Calculated properties

| Formula | Symmetry | System | Theory | Result |
|---|---|---|---|---|
| CsKH2S2 | No. 6 | +2% equibiaxial strain in (100), other strain components zero | r2SCAN meta-GGA | mean distance to the closest neighbouring atom 1.937 Å; smallest first-neighbour distance of sulfur 1.344 Å; distance from sulfur to the furthest atom in its first coordination sphere 1.345 Å |
| Ba2La2AsP | No. 74 | - | PET-OMAD-S (machine-learned potential) | GH 17.66 GPa; Hill-averaged Young's modulus 45.60 GPa; Poisson's ratio (Voigt–Reuss–Hill average) 0.291; aggregate compressional wave velocity VP 3.190 km/s; transverse sound velocity vt of the polycrystalline aggregate 1.733 km/s; Debye temperature from elastic wave velocities 183.3 K |